DFT results

| formula | space group | system | method | remark | result |
|---|---|---|---|---|---|
| orthorhombic Fe2TiB4 | Immm | same cell size and shape as TiIr2B4 | PBEsol | - | spin polarization ratio near the Fermi energy -56.95 %; maximum local spin moment 1.577 μB |
| hexagonal WMnP2 | P63/mmc | - | WC | doubtful | spin polarization ratio near the Fermi energy -7.67 % |
| monoclinic Cu5AgNi2 | C2/m | +2% (010) biaxial strain, out-of-plane dimension fixed | PBEsol | - | spin polarization ratio near the Fermi energy -5.45 %; maximum local spin moment 0.090 μB; ⟨σ∥⟩ (tension positive) 6.950 GPa |
| rhombohedral RuCo2Si2 | R3m | same cell size and shape as Co2NiSi2 | PBEsol | - | spin polarization ratio near the Fermi energy -20.18 %; maximum local spin moment 0.515 μB |
| rhombohedral CuSr2Ge | R3m | - | r²SCAN | - | spin polarization ratio near the Fermi energy -3.28 %; maximum local spin moment 0.034 μB; VRH Poisson's ratio 0.308; speed of sound (longitudinal, polycrystalline) 2.968 km/s; aggregate shear-wave velocity VS 1.562 km/s; Debye temperature ΘD from the average sound velocity 162.1 K |
| tetragonal CeSF | P4/nmm | under biaxial strain of +0.75% in the (001) plane | r²SCAN | - | spin polarization ratio near the Fermi energy 98.29 %; maximum local spin moment 0.948 μB |
| UGa | Cmmm | started as Cmcm | r²SCAN | - | spin polarization ratio near the Fermi energy -0.29 % |
| tetragonal BiZrEr | P4/nmm | at 1.5 GPa | r²SCAN | - | spin polarization ratio near the Fermi energy -67.74 %; maximum local spin moment 2.531 μB |